With transition-state theory on optB88-vdW//r2SCAN+rVV10 (no better than guessing on published processes), we obtain for the initial uptake of MoCl5 with no inhibitor on bare Mo(110) versus 4H-SiC(0001), with one OH on each top Si atom (precursor at 10 Pa) (remark: r2SCAN+rVV10 missed its lab check on sticking probabilities; first steps on ideal surfaces, not a film's selectivity; this approach missed its lab check on selectivity; uptake on Mo(110) may be too high; uptake on hydroxylated SiC may be too high) an orders of magnitude in uptake-rate ratio, Mo(110) over hydroxylated SiC, at 250 °C of 7.3, an orders of magnitude in uptake-rate ratio, Mo(110) over hydroxylated SiC, at 400 °C of 7.1 and an orders of magnitude in uptake-rate ratio, Mo(110) over hydroxylated SiC, at 550 °C of 6.9.